Computed values

- Y2TeSe2 (Pnma): HSE theoretical smallest direct gap 0.97 eV, theoretical Eg (with SOC) 0.81 eV
- PtSi2 (Fm-3m), (331) surface plane: r²SCAN work function Φ 4.75 eV